DFT results

The etch step (*O)3Si(CH3) + HF(g) → (*O)2SiF(CH3) + *OH (HF breaking the Si-O back bond) on a-SiO<sub>2</sub> with 4.1 Si-CH<sub>3</sub> groups/nm² (at the Si atom initially coordinated to three O at 1.62, 1.64 and 1.67 Å and one C at 1.85 Å, breaking the 1.62 Å bond, 1.45 nm² supercell) was studied in transition-state theory on RPBE//r2SCAN+rVV10 (remark: r2SCAN+rVV10 missed its lab check on barriers; may include the release of crowding strain; one patch of a glass that a learned potential made; one site of one small amorphous model), where its log₁₀ of the barrier-crossing rate (s⁻¹ per free site) from the gas phase at 25 °C and 1 Torr equals -15.2, its log₁₀ of the barrier-crossing rate (s⁻¹ per free site) from the gas phase at 250 °C and 1 Torr equals -7.7, its log₁₀ of the barrier-crossing rate (s⁻¹ per free site) from the gas phase at 600 °C and 1 Torr equals -3.6 and its decadic logarithm of the barrier-crossing rate constant in s⁻¹ from the adsorbed state at 25 °C equals -8.3.
perovskite SrSnO3 ((001) film at -3% biaxial strain, space group I4/mcm, pseudocubic axes a ≤ b, single domain at 0 K and fixed strain) was studied in DFT-LDA (remark: not checked against measurements), where its out-of-plane dielectric constant between fields of ±1 MV/cm equals 16.6, its field-induced polarization perpendicular to the film at 1 MV/cm equals 1.38 μC/cm² and its capacitive energy density at 1 MV/cm (E ⊥ film plane) equals 0.69 J/cm³.
Within DD-RSH-CAM, C on Zr's site in HfZrO4 (P-1) (an ordered alloy) (remark: this charge state isn't settled) is found to have a closest carbon–oxygen distance, charge state +4 of 1.25 Å, a C off-site displacement, q = +4 of 1.48 Å, a closest carbon–oxygen distance, charge state +3 of 1.25 Å, a C off-site displacement, q = +3 of 1.42 Å, a closest carbon–oxygen distance, charge state 0 of 1.26 Å and a C off-site displacement, q = 0 of 1.32 Å.
HN(CH<sub>3</sub>)<sub>2</sub>/Mo(321) was studied in optB88-vdW//rev-vdW-DF2 (remark: the same calculation in rev-vdW-DF2 missed its lab check on binding energies), where its ΔG<sub>ads</sub> (harmonic approximation, 200 °C, 10 Pa) equals -0.22 eV, its ΔG<sub>ads</sub> (harmonic approximation, 300 °C, 10 Pa) equals 0.02 eV and its ΔG<sub>ads</sub> (harmonic approximation, 400 °C, 10 Pa) equals 0.26 eV.
Within r2SCAN-D4//ωB97X-D3(BJ), the gas-phase dissociative electron attachment e⁻ + Hf(tBu)Cl3 → HfCl3 + tBu⁻ (remark: not checked against measurements) is found to have a thermochemical reaction threshold ΔE(0 K) of 2.96 eV.
Within HSE06 hybrid DFT, an O atom (bonded to 1 Si at 1.64 Å and 2 Hf at 2.15 to 2.28 Å; 2.3 Å from the defect's centre; 1.2 Å into the amorphous HfO2 from the interface) at an O vacancy (charge +1; spin moment 1 μB; 2.7 Å into the amorphous HfO2 from the interface) in a stack of amorphous SiO<sub>2</sub> with an amorphous HfO<sub>2</sub> overlayer (remark: one small model of the interface; includes a wider rearrangement of the stack) is found to have an O IAO charge (ground state) of -0.87 e.
the gas-phase dissociative ionization e⁻ + InMe(SiMe3) → InMe + SiMe3⁺ + 2 e⁻ was studied in PBE0-D3(BJ)//ωB97X-D3(BJ) (remark: not checked against measurements), where its thermochemical reaction threshold ΔE(0 K) equals 7.35 eV.
the gas-phase electron-impact dissociative ionization e + RuO<sub>2</sub>I<sub>2</sub> → RuOI<sub>2</sub>⁺ + O + 2e was studied in B2GP-PLYP-D3(BJ)//ωB97X-D3(BJ) (remark: not checked against measurements), where its thermochemical reaction threshold ΔE(0 K) equals 13.13 eV.
The reaction O-H* + Ru(EtCp)2 → O-Ru(EtCp)* + EtCpH (Ru(EtCp)2 = bis(ethylcyclopentadienyl)ruthenium) at a full inhibitor layer of bis(dimethylamino)dimethylsilane (bound by SiMe2(NMe2)2 + H* → SiC4H12N* + C2H7N; 3.1 per nm²), less one molecule per cell, on amorphous Ta2O5 with 4.7 OH per nm² (1.27 nm² cell, gas at 10 Pa) was studied in transition-state theory on rev-vdW-DF2//r2SCAN+rVV10 (remark: not checked against measurements; no saddle was found; one patch of a glass that a learned potential made; the products lie above the transition state; the slab has a lower form; with estimated vibrations), where its base-10 logarithm of the per-site net rate in s⁻¹ at 150 °C, assuming no competing reactions equals -21.0, its base-10 logarithm of the per-site net rate in s⁻¹ at 250 °C, assuming no competing reactions equals -16.1 and its base-10 logarithm of the per-site net rate in s⁻¹ at 350 °C, assuming no competing reactions equals -12.8.
Within LAK on r2SCAN geometries, bulk GaAs (F-43m) in which 3.12% of the arsenic sites are occupied by tellurium (impurity density 6.9×10²⁰ cm⁻³) (neutral dopants in a periodic supercell, undoped r2SCAN lattice parameters, without SOC) (remark: not checked against measurements) is found to have a number of conduction-band electrons per donor of 1.
An O atom (bonded to 1 H at 0.97 Å and 2 Al at 1.85 to 2.05 Å; bonded to the added H; 3.9 Å into the amorphous Al2O3 from the interface at the N face (000-1) of GaN) at interstitial H (charge +1; 3.5 Å into the amorphous Al2O3 from the interface at the N face (000-1) of GaN) in a stack of Al<sub>2</sub>O<sub>3</sub>/GaN(0001) interface was studied in HSE06 ΔSCF (remark: atoms' shifts narrowly missed their lab check; one small model of the interface; the glass has partly ordered; includes a wider rearrangement of the stack), where its E<sub>B</sub> − ⟨E<sub>B</sub>⟩ for O 1s (average taken inside the amorphous Al<sub>2</sub>O<sub>3</sub> without the defect) equals 1.32 eV.
the surface reaction SiH<sub>2</sub>(a) → SiH(a) + H(a) on the Si termination of hexagonal MoSi<sub>2</sub>(10-11) was studied in rev-vdW-DF2 (remark: this method missed its lab check; no saddle was found on the path), where its energy of the highest point on the proposed path relative to the adsorbed reactant equals 0.01 eV.
Within PBE0-D3(BJ), the gas-phase reaction Ag(hfac)(OH2) → Ag(hfac) + H2O (hfac: hexafluoroacetylacetonato) (remark: not checked against measurements) is found to have a bond dissociation enthalpy at 298 K of 58.5 kJ mol⁻¹ and an entropy change of the reaction at 298 K and 1 bar of 123 J/(mol K).
Within PBE0-D3(BJ)/SMD//B3LYP-D4, the aqueous cleavage of the B-N bond of B(OH)2-NHB(NH2)2 (a cluster model of boron nitride) by H3PO4 (3 extra explicit H2O, [etchant] = 1 M, associative pathway) (remark: this method missed its lab check; the change with temperature is unreliable) is found to have a log10 of the Eyring rate constant per bond (s⁻¹) at 80 °C and 1 M etchant of 5.6 and a log10 of the Eyring rate constant per bond (s⁻¹) at 160 °C and 1 M etchant of 4.9.
The band of the O-H stretch of hydrogen-bonded OH bonded to Si (mixed with the N-H stretch of hydrogen-bonded NH bonded to two Si; the lower in wavenumber of 2 such; one mode per cell) on amorphous Si<sub>2</sub>N<sub>2</sub>O with surface NH<sub>2</sub> (1.7 nm⁻²), OH (3.4 nm⁻²) and NH (3.4 nm⁻²) (1.2 nm² surface cell) was studied in r2SCAN+rVV10 (remark: one small patch, and a learned potential made the glass), where its ⟨d⟩ of the stretching bonds equals 0.973 Å, its longitudinal Cartesian force constant between the bonded atoms equals 43.7 eV/Å², its participation of the named motion in the band equals 66 % and its H···N hydrogen bond distance equals 2.07 Å.
a rearranged form of bare β-Ga2O3(010), after adsorbing 7.3 HCl per nm² (1.37 nm² cell) was studied in RPBE//r2SCAN+rVV10 (remark: a rebuilt layer, which a real surface needn't reach), where its change in the vacuum level from the unmodified surface, with potentials aligned deep in the slab equals 0.22 eV.
Within LAK on r2SCAN geometries, 3C-SiC:Bi (F-43m, 0.926% of Si sites, [Bi] = 4.5×10²⁰ cm⁻³) (neutral dopants in a periodic supercell, undoped r2SCAN lattice parameters, without SOC) (remark: not checked against measurements) is found to have a Fermi level relative to the conduction band minimum of the undoped host at the same electron concentration with a jellium background of 0.296 eV.
the H-elimination step cyclo[CH<sub>2</sub>CH<sub>2</sub>CH<sub>2</sub>CH<sub>2</sub>CHCH]* → cyclo[CH<sub>2</sub>CH<sub>2</sub>CH<sub>2</sub>CHCHCH]* + H* on an Ru(0001) slab was studied in harmonic transition-state theory on RPBE//rev-vdW-DF2, where its lg(k<sub>fwd</sub>/s⁻¹) at 200 °C equals 11.5, its lg(k<sub>fwd</sub>/s⁻¹) at 300 °C equals 11.8, its lg(k<sub>fwd</sub>/s⁻¹) at 400 °C equals 12.0, its log10(k<sub>rev</sub>/s⁻¹) at 300 °C, per site at unit coverages equals 7.0 and its reactive sticking coefficient at 300 °C (log10) equals -6.2.
the P63mc phase of ZnO incorporating 1.2×10²¹ H atoms per cm³ in place of 2.78% of its O atoms (without spin-orbit coupling, r2SCAN cell size and shape kept as before doping, periodically spaced neutral dopants, local point group 3m) was studied in TASK on r2SCAN geometries (remark: not checked against measurements; another form is close in energy, and other methods may prefer it), where its Fermi level relative to the conduction band minimum of the undoped host at the same electron concentration with a jellium background equals 1.150 eV.
Within ωB97M-V//ωB97X-D3(BJ), the gas-phase oxidative addition Ru(chd)(CO)2 + CH4 → RuH(CH3)(chd)(CO)2 (chd: 1,3-cyclohexadiene) (remark: this method missed its lab check on activation energies) is found to have an activation enthalpy ΔH‡ at 298 K for the singlet pathway from isolated reactants of 56.9 kJ mol⁻¹.
Within transition-state theory on ωB97M-V//PBE0-D3(BJ), the gas-phase reaction Bi(OEt)3 + H2O → Bi(OH)(OEt)2 + EtOH (remark: not checked against measurements; the barrier from the reactants' complex may be much higher) is found to have a log10 k<sub>eff</sub> (s⁻¹) per molecule at 100 Pa co-reactant pressure and 200 °C of -0.3, a log10 k<sub>eff</sub> (s⁻¹) per molecule at 100 Pa co-reactant pressure and 300 °C of 0.0 and a log10 k<sub>eff</sub> (s⁻¹) per molecule at 100 Pa co-reactant pressure and 400 °C of 0.3.
Within LAK with a full core hole on r2SCAN geometries, an O atom (neighbours Zn at 1.91 Å (which has 5 O), Zn at 1.99 Å (4 O), Zn at 2.05 Å (4 O), In at 2.11 Å (5 O)) in amorphous In-Zn-O with In:Zn = 1:3 (quenched sample no. 4, free of defects, convolved with a 1 eV broadening function, energies calibrated on the observed peak of ZnO) (remark: not checked against measurements; a learned potential made the glass) is found to have a X-ray absorption cross-section σ at O K-edge peak 1 of 3 of 0.79 Mb, an oxygen K-edge photoabsorption cross section at peak 2 of 3 of 1.05 Mb and a peak absorption cross section σ<sub>peak</sub> at the oxygen K edge (3rd peak out of 3) of 0.61 Mb.
o-HfO<sub>2</sub> (Pca2₁, polar) with 1.56% of O sites vacant and uncompensated ((001) film at +2% biaxial strain, Hf32O63 cell, uniform polarization reversal with the polar and spacer layers swapping roles) was studied in r2SCAN+rVV10 (remark: not checked against measurements; the path passes a structure below both polar states), where its energy barrier for polarization reversal equals 31.0 meV per formula unit.
MoO(HCl)NCl_ads → MoONCl_ads + HCl_ads on Mo<sub>2</sub>N(001) (β phase, Mo/N surface termination) was studied in harmonic transition-state theory on optB88-vdW//rev-vdW-DF2 (remark: the same calculation in rev-vdW-DF2 missed its lab check on barriers), where its log10(k<sub>rev</sub>/s⁻¹) at 300 °C, per site at unit coverages equals 7.6.